Calculated properties

Formula	Space group	Case	observed	Functional	Remark	Result
ScBN2	P3m1	-	-	SevenNet-l3i5 (machine-learned potential)	-	lowest zone-centre optic mode frequency (negative when imaginary) 179.9 cm-1
ordered Hf1.5Ti0.5AlC	P-6m2	-	-	DFT (PBE)	doubtful: it includes the strain energy of another functional's geometry	ΔE_f -0.7 eV/atom
BaSrHf2O6	P4/mmm	+2% uniaxial strain along [001]	-	GLLB-SC	-	electron band mass 0.57 m0
BN (boron nitride)	-	two-dimensional structure, +2.4% in-plane biaxial strain	-	r2SCAN meta-GGA	-	electron affinity 0.9 eV
palladium cadmium antimonide (Pd3Cd3Sb2)	Pm	(010)-plane biaxial strain: +3%	-	DFT (PBEsol)	-	theoretical energy band gap 0.0 eV
hafnium tin carbide (HfSnC2)	Cm	+1.5% [010]/[001] shear strain	-	DFT (PBEsol)	-	theoretical energy band gap 1.7 eV
Rh-Co-Al compound RhCoAl2	P4/mmm	-	-	DFT (PBEsol)	-	DOS near E_F (about ±0.2 eV) 0.365 states/eV per atom; mean carrier speed at the Fermi energy 3.504 10⁵ m/s; near-E_F spin polarization 20.99 %; highest spin moment of any atom 0.227 μ_B
L12 Ni3Fe	Pm-3m	at 2.5 GPa	-	DFT (PBEsol)	-	theoretical energy band gap 0.0 eV
Pt (platinum)	-	-	bulk modulus = 277 GPa (fcc)	DFT (PBEsol)	-	bulk modulus B 296 GPa
ZrSnSi2O8	Immm	-	-	revTPSS	doubtful: it includes the strain energy of another functional's geometry	ΔE_f -2.5 eV/atom
Ti-Ni-Al compound TiNiAl2	Fm-3m	under an applied pressure of 4.5 GPa	-	LDA (VWN)	doubtful	highest spin moment of any atom 0.000 μ_B
rock-salt cadmium oxide	-	-	-	DFT (PBEsol)	-	Voigt–Reuss–Hill shear modulus 48.34 GPa; polycrystalline Young's modulus (Hill) 130.6 GPa; elastic tensor component C11 214.9 GPa; elastic tensor component C12 111.6 GPa; elastic tensor component C44 46.25 GPa; Poisson's ratio (Voigt–Reuss–Hill average) 0.351
ZnSnBr6	-	sheet	-	DFT (PBEsol)	-	mean 2D Young's modulus 19.57 N/m
ordered Nb0.5Ta0.5B	P4/mmm	lattice parameters set to NbTaC2 values	-	DFT (PBE)	-	⟨d_NN⟩ 2.232 Å; mean distance d_avg of the 6 nearest atoms from the B site 2.238 Å
scandium ruthenium phosphide (ScRuP)	P-62m	(0001)-plane biaxial strain: +1%	-	DFT (PBE)	-	DOS near E_F (about ±0.2 eV) 0.337 states/eV per atom; total energy per atom referenced to zero strain 2.857 meV atom⁻¹; mean biaxial stress (tension positive) 3.251 GPa
ordered In0.5Ga1.5O3	Cm	-	-	DFT (PBEsol)	-	volume 12 A^3/atom
cubic Rb2AgSbCl6	-	(111)-plane biaxial strain: +1.2%	-	DFT (PBEsol)	-	electron band mass 0.35 m0
zirconium tin molybdenum telluride (Zr2SnMoTe8)	P2/m	-	-	rVV10	not the ground state	a-axis lattice constant 7.277 Å; lattice parameter b 3.885 Å; cell length c 13.56 Å; density 6.254 g/cm³; ⟨d_NN⟩ 2.871 Å; angle β between the conventional lattice vectors a and c 100.9 °
CuGaC2O6	R-3	-	-	DFT (PBEsol)	-	density 4.500 g/cm³; ⟨d_NN⟩ 1.454 Å; a-axis lattice constant 4.623 Å; cell length c 15.15 Å; mean distance d_avg of the 6 nearest atoms from the Ga site 1.990 Å
barium tin oxide (BaSnO2)	P4mm	-	-	r2SCAN+rVV10	doubtful: it includes the strain energy of another functional's geometry	ΔE_f -2.1 eV/atom
Fe-Mn-Ni compound FeMnNi	Fmm2	uniaxial strain ∥ [100]: +2%	-	DFT (PBE)	-	volume 11 A^3/atom
ordered Ge1.5Si1.5N4	R3	-	-	DFT (PBE)	doubtful	harmonic mean of the directional hole effective masses 1.498 m0
NbRhCo2	P4/mmm	-	-	DFT-LDA	-	DOS near E_F (about ±0.2 eV) 0.838 states/eV per atom; mean carrier speed at the Fermi energy 3.217 10⁵ m/s
potassium lanthanum hafnium oxide (KLaHf2O6)	I-42m	-	-	DFT (PBEsol)	-	harmonic mean of the directional hole effective masses 1.237 m0
trigonal magnesium bismuthide	-	-	-	r2SCAN meta-GGA	without LO-TO splitting	highest Γ-point phonon frequency 241 cm-1
MgZn2S3	Pmn21	-	-	LAK	-	harmonic mean of the directional hole effective masses 0.569 m0
PbTe (lead telluride)	P63/mmc	(0001)-plane biaxial strain: -3%	-	GFN1-xTB (tight binding)	-	total energy per atom referenced to zero strain 13.08 meV atom⁻¹; mean biaxial stress (tension positive) -2.348 GPa
CaF2	Pnma	-	-	DFT-LDA	-	harmonic mean of the directional hole effective masses 2.132 m0
LaSi2 (lanthanum disilicide)	P6/mmm	-	-	PET-OMat-S (machine-learned potential)	-	lowest zone-centre optic mode frequency (negative when imaginary) 99.18 cm-1
thallium manganese hafnium fluoride (TlMnHf2F11)	C2/m	-	-	PBE+U	-	net magnetic moment μ 0.3 μB per atom
AlBNAs	P-6m2	-	-	PET-MAD-S 1.6+D3(BJ) (machine-learned potential)	-	volume 17 A^3/atom
HfZrSe4	P-4m2	-	-	r2SCAN meta-GGA	-	volume 24 A^3/atom